According to r2SCAN+D3(BJ), C₁₀H₂I₂O₂S₂ (P2₁/c, #14) (at 3 GPa) has a lowest ω_opt(Γ) (< 0 if imaginary) of 13.81 cm⁻¹.
At the r2SCAN level, MgHg₂ZnTe₄ (R3m, #160) (R3m order with 30% unlike pairs) shows a calculated E_gap of 0.37 eV.